Computed values

Crystal  System  Theory  Remark  Result
otherwise clean Si(001)-2×1  reaction In(CH3)2* → InCH3* + CH3* (decomposition of an adsorbed fragment; the group's CH3 moves to a surface Si atom that is three or more bonds from its site, and its In atom bonds to a surface Si atom that is two bonds from its site) at the two atoms of one dimer (Si-In(CH3)2 and Si-CH3), 2.36 nm² cell  r2SCAN+rVV10  the surface rearranged as it relaxed  d(C–Si) at the TS (bond formed) 2.71 Å; d(In–Si) at the TS (bond formed) 3.97 Å; transition-state interatomic distance of the In–C bond broken in the reaction 2.28 Å; lower bound on the TS imaginary frequency 105 cm⁻¹
amorphous SiO₂ surface bearing 4.1 OH groups per nm²  reaction Al(iBu)3 → AlC8H18* + C4H9* (Al(iBu)3 = triisobutylaluminium), cell footprint 1.45 nm²  r2SCAN+rVV10  one patch of a glass that a learned potential made; the slab has a lower form  d_TS(C–Si) of the bond formed in the reaction 2.40 Å; Si–O separation at the saddle point for the bond that breaks 1.78 Å; lower limit of the transition-state imaginary frequency 110 cm⁻¹